Simulation summary

Task: estimate the TASK result for monoclinic BrSb₂ScSe₄ (space group C2/m).
Answer: calculated electronic band gap 1.9 eV

Q: What does GGA-PBEsol give for tetragonal AlBN₂ (space group P4̄m2)?
A: The calculated direct band gap is 2.970 eV.

Q: What does GGA-PBEsol give for tetragonal CsO₄Rb₂Tc (space group I4̄)?
A: The atomic volume is 22 A^3/atom.

Q: What does AM05 give for Mg2SnSiN4 (space group I-42m) (at 8 GPa)?
A: The calculated electronic band gap is 1.6 eV.

Task: estimate the HSE result for orthorhombic CaCdHf₂O₆ (space group Imm2).
Answer: electron band mass 0.46 mₑ

Q: What does HSE give for tetragonal SiTa₂ (space group I4/mcm) (biaxial ε∥ = -2.4%, (110) plane)?
A: The N(E) within ~0.2 eV of EF is 0.377 states/eV per atom, the strain energy per atom is 27.80 meV per atom and the mean in-plane normal stress in the tension-positive convention is -12.22 GPa.

Q: What does HSE give for rhombohedral AuK₅Sb₂ (space group R3̄m)?
A: The calculated direct band gap is 1.587 eV.

Q: What does DFT-LDA give for monoclinic MgO₂S₄V₂ (space group Cm) (remark: doubtful: it includes the strain energy of another functional's geometry)?
A: The mixing energy relative to MgV₂O₆ and MgV₂S₆ in the C2/m structure is 57.58 meV per atom.